Simulation summary

- tetragonal MgCoGe (P4/nmm): r2SCAN+rVV10 (remark: the magnetic order is undecided) largest atomic moment 0.23 μB, magnetisation 0.00 T, size of the spin polarisation at Fermi level 0.00 %, lead of parallel spins over the best other order 0.0 meV per magnetic atom
- Sr2Pb2CuFeO6 (Pnc2): HSE06 largest atomic moment 3.92 μB, magnetisation 0.00 T, lead of parallel spins over the best other order -192 meV per magnetic atom
- tetragonal MnZnGe (P4/nmm): r²SCAN (remark: the magnetic order is undecided) largest atomic moment 3.34 μB, magnetisation 0.00 T, size of the spin polarisation at Fermi level 0.00 %, lead of parallel spins over the best other order -2 meV per magnetic atom
- monoclinic ZnCrO(PO4) (C2/c): r2SCAN+U largest atomic moment 2.35 μB, magnetisation 0.00 T, lead of parallel spins over the best other order -19 meV per magnetic atom
- monoclinic CoFe3(PO4)4 (Pm): r2SCAN+U largest atomic moment 3.98 μB, magnetisation 0.04 T, lead of parallel spins over the best other order -51 meV per magnetic atom
- ThSb (Pm-3m): r²SCAN (remark: the magnetic order is undecided) largest atomic moment 0.36 μB, magnetisation 0.14 T, size of the spin polarisation at Fermi level 1 %, lead of parallel spins over the best other order 4 meV per magnetic atom
- orthorhombic Cu2NiTeO6 (Ibca): r2SCAN+U largest atomic moment 1.69 μB, magnetisation 0.00 T, lead of parallel spins over the best other order -9 meV per magnetic atom
- YbNbO4 (C2/c): r²SCAN (remark: the magnetic order is undecided) largest atomic moment 0.94 μB, magnetisation 0.16 T, lead of parallel spins over the best other order 0.0 meV per magnetic atom
- full-Heusler Co2CrAl: r²SCAN largest atomic moment 1.53 μB, magnetisation 0.77 T, size of the spin polarisation at Fermi level 97 %, lead of parallel spins over the best other order 33 meV per magnetic atom; vs experimental value: saturation moment per atom = 0.388 μB (at 4.2 or 5 K)
- tetragonal FeRh3Al4 (P4/mmm): r²SCAN (remark: the magnetic order is undecided) largest atomic moment 1.98 μB, magnetisation 0.06 T, size of the spin polarisation at Fermi level 2 %, lead of parallel spins over the best other order -7 meV per magnetic atom
- CaNiSi2O6 (C2/c): r2SCAN+U largest atomic moment 1.73 μB, magnetisation 0.00 T, lead of parallel spins over the best other order -2 meV per magnetic atom
- Dy4CoAl (F-43m): r²SCAN (remark: 4f moments left out; the magnetic order is undecided) largest atomic moment 0.23 μB, magnetisation 0.01 T, size of the spin polarisation at Fermi level 14 %, lead of parallel spins over the best other order 1 meV per magnetic atom
- trigonal Eu2MgH6 (P-3m1): r²SCAN largest atomic moment 6.70 μB, magnetisation 1.60 T, lead of parallel spins over the best other order 17 meV per magnetic atom
- cubic ScWTc2 (Fm-3m): r²SCAN (remark: the magnetic order is undecided) largest atomic moment 0.15 μB, magnetisation 0.05 T, size of the spin polarisation at Fermi level 6 %, lead of parallel spins over the best other order 1 meV per magnetic atom
- monoclinic EuSnI4 (P2/m): r²SCAN (remark: the magnetic order is undecided) largest atomic moment 6.92 μB, magnetisation 0.30 T, lead of parallel spins over the best other order 0.0 meV per magnetic atom
- monoclinic Ag3Zr2F14 (C2/m): r²SCAN largest atomic moment 0.61 μB, magnetisation 0.00 T, lead of parallel spins over the best other order -42 meV per magnetic atom